First-principles data

We ran HSE06 on r2SCAN geometries on an In atom (bonded to 5 O; to 6 O without the defect; 2.61 Å from the defect) at an O vacancy holding one H (charge +1; as H on metal; the missing O was bonded to 2 In, 1 Ga and 1 Zn; nearest metals Zn at 2.1 Å, Ga at 2.2 Å, In at 2.6 Å, In at 2.7 Å and Ga at 3.3 Å) in InGaZnO4 (amorphous, low density, 4.75 g/cm³) (remark: such values missed their lab check, which had only other elements; a learned potential made the glass; the sign means little, as η is near 1) and found that its ¹¹⁵In C_Q is 233 MHz.